| Compound | Case | Method | Closest tantalum–phosphorus distance, charge state +2 [angstrom] | Displacement of Ta from the lattice site in charge state +2 [angstrom] | Closest tantalum–phosphorus distance, charge state +1 [angstrom] | Displacement of Ta from the lattice site in charge state +1 [angstrom] | Closest tantalum–phosphorus distance, charge state 0 [angstrom] | Displacement of Ta from the lattice site in charge state 0 [angstrom] |
|---|---|---|---|---|---|---|---|---|
| gallium phosphide | Ta-for-Ga substitution | HSE06 | 2.39 | 0.10 | 2.41 | 0.08 | 2.41 | 0.04 |